Formula & Symmetry & Theory & Remark & Heat of formation [eV/atom] \\
\hline
HfWRuC & P-6m2 & DFT (PBEsol) & - & -0.29 \\
Pt2B & Pnnm & optB88-vdW & doubtful: it includes the strain energy of another functional's geometry & -0.22 \\